{"formula": "I atom loss from gaseous SiFClI2 to form SiFClI", "xc": "CCSD(T)//ωB97X-D3(BJ)", "remark": "not checked against measurements", "BDE at 0 K [eV]": 3.05}
{"formula": "the gas-phase dissociative ionization e⁻ + GeBr4 → GeBr3⁺ + Br + 2 e⁻", "xc": "CCSD(T)//ωB97X-D3(BJ)", "remark": "not checked against measurements", "thermodynamic threshold (T = 0 K) [eV]": 11.15}
{"formula": "underdense amorphous InGaZnO4 of density 5.53 g/cm³", "case": "O atom (bonded to 1 In and 2 Zn; 3.25 Å from the defect) at interstitial H (charge -1; as a hydroxyl; nearest metals Zn at 2.5 Å, Zn at 2.5 Å, In at 2.6 Å, Ga at 2.7 Å and Ga at 2.9 Å)", "xc": "r2SCAN", "remark": "such values missed their lab check; a learned potential made the glass; metals trap two of the electrons, and in HSE06 such forms are almost never as stable as charge +1", "C_Q(¹⁷O) [MHz]": 3.08, "EFG asymmetry parameter η": 0.19}
{"formula": "beta-Ga2O3", "sg": "C2/m", "case": "Ni on Ga's site, in its lowest form at each charge", "xc": "DD-r2SCAN", "remark": "not checked against measurements", "Ω_rel for q = -1 with EF at the valence-band maximum [Å^3]": 2.7, "relaxation volume of the defect with charge -1, electron chemical potential at the CBM [Å^3]": -4.5}
{"formula": "(001)-oriented silicon (2×1 surface, bare apart from the active site)", "case": "band of the Si-Cl stretch of Cl bonded to Si (mixed with the motion of the slab's own bonds; one mode per cell) at the reacting site before the step Cl* + H* → HCl(g) (at the two atoms of one dimer (Si-Cl and Si-H)), cell area 2.4 nm²", "xc": "rev-vdW-DF2", "mean bond length ⟨r⟩ of the stretching bonds [Å]": 2.098}
{"formula": "low quartz (SiO2)", "case": "O_i, charge -1, spin 1/2, about C1 symmetry, nucleus: Si with 5 O at 1.64 to 1.80 Å, 1.7 Å from the atom with the most spin", "xc": "DD-PBE0 on HSE06 geometries", "spin-up minus spin-down electron count in the atom's Voronoi cell [electrons]": -0.018}
{"formula": "inward diffusion of B at the Rh(111) surface", "case": "1.8 B atoms/nm², from its most stable site on the surface to that up to 2.15 Å deep", "xc": "RPBE + harmonic transition-state theory on rescaled rev-vdW-DF2 geometries and vibrations", "remark": "not checked against measurements", "log₁₀[k(200 °C)/s⁻¹]": 1.3, "log₁₀[k(300 °C)/s⁻¹]": 3.3, "log₁₀[k(400 °C)/s⁻¹]": 4.7}
{"formula": "elementary step SiHCH3* + * → CH3* + SiH* on Ni(111)", "xc": "rev-vdW-DF2", "remark": "this method missed its lab check", "activation energy (Ea) relative to the adsorbed reactant state [eV]": 1.03}
{"formula": "freestanding (001)-oriented ZrO2 thin film 6 cation layers thick, cut from the ferroelectric orthorhombic Pca2_1 phase", "case": "c as the polar axis, each termination takes up 2 NH3 per cell of area 27 Å², terminations named for their as-cleaved polarity", "xc": "r2SCAN+rVV10", "remark": "not checked against measurements; the film left that phase as it relaxed, and what it became depends on the search; sensitive to the arrangement of H", "vacuum level difference between the polar faces (positive minus negative) [eV]": -1.20}
{"formula": "the gas-phase dissociation GaCl2 → GaCl + Cl", "xc": "r2SCAN-D4//ωB97X-D3(BJ)", "remark": "not checked against measurements", "BDE at 0 K [eV]": 2.24}
{"formula": "monoclinic HfO2", "case": "N_O–Vac_O pair, charge +1, on the O site with 3 Hf at 2.04 to 2.14 Å and the O site with 4 Hf at 2.14 to 2.25 Å, atom: Hf with 5 O at 2.05 to 2.25 Å and 1 N at 2.07 Å, 2.1 Å from the defect", "xc": "HSE06 ΔSCF on r2SCAN geometries", "remark": "such values missed their lab check, which had only other elements; the frozen core may make Hf's shifts 10 to 20% too large", "Hf 4f BE shift vs. pristine crystal [eV]": -0.18}
{"formula": "clean Ir(111) surface", "case": "C atom (in C9H15Pt; bonded to 3 H and Pt; C-Pt 2.05 Å) of the adsorbed product of the step Pt(MeCp)Me3 → C9H15Pt* + H* (Pt(MeCp)Me3 dissociates at a C-H bond of the ring's methyl), θ = 0.98 nm⁻²", "xc": "r2SCAN ΔSCF on r2SCAN+rVV10 geometries", "remark": "not checked against measurements; the product may have lower forms; a charge-transfer final state, so the main line may lie higher", "ΔBE(C 1s) vs. C bonded to 3 H and Pt in MeCpPtMe3(g), after adding the work function Φ of the adsorbate-free surface [eV]": 0.35, "final-state (screening) part of the C 1s shift (relative to C bonded to 3 H and Pt in gaseous Pt(MeCp)Me3, after adding the adsorbate-free surface's work function) [eV]": -1.90}
{"formula": "Al5W", "sg": "P6322", "case": "chemical (antisite) disorder, long-range order parameter S = -0.01, with 1 fully ordered and 0 fully disordered", "xc": "LDA on PBEsol geometries", "remark": "a cell changed shape, which a film might not allow", "g(EF), electronic density of states per atom at the Fermi level [states/(eV atom)]": 0.44, "ΔE per atom with respect to the ideal crystal [eV/atom]": 0.154}
{"formula": "AlN", "case": "Be_Al, -1 charge state, 1 × 10²⁰ defects per cm³, at 300 K within the relaxation time approximation, excluding scattering by free carriers", "xc": "PBEsol (partly with r2SCAN force constants) + T-matrix and Boltzmann transport", "remark": "the same calculation in r2SCAN missed its lab check on dopants that give free carriers; the defect's scattering is probably a little low", "cut-off frequency below which phonon modes account for 50% of the lattice heat conduction [THz]": 4.3, "phonon mean free path Λ corresponding to a normalized cumulative thermal conductivity of 50% [nm]": 370}
{"formula": "Si-site As at the symmetric tilt grain boundary with (103) boundary plane and [010] tilt axis in C11b MoSi2", "case": "one impurity atom per 0.99 nm²", "xc": "r2SCAN", "remark": "not checked against measurements", "Rice-Wang change in cleavage work per impurity atom (negative when embrittling), impurity left in place on cleavage [eV]": -1.12, "ΔW_sep (solute at its as-cleaved surface site) [J/m2]": -0.18, "ΔE_seg,surf vs substitutional site in bulk MoSi2, as-cleaved solute position, negative if bound [eV]": -1.23}
{"formula": "organosilicate glass (SiCOH) with 25% of the bridging O atoms replaced by CH2 (Si32C16O48H32 supercell)", "case": "one Xe atom, transition state at the bottleneck of one simulation cell, in a ring of 11 Si, 3 C and 8 O atoms, centered 1.23 Å from the nearest atom of the unperturbed glass, shortest contact Xe–H 2.44 Å", "xc": "r2SCAN+rVV10", "remark": "the glass is a bond-switching model", "guest harm. vib. freq. (highest, glass fixed) [cm^-1]": 130, "2nd highest harmonic frequency of the guest (host atoms fixed) [cm^-1]": 100}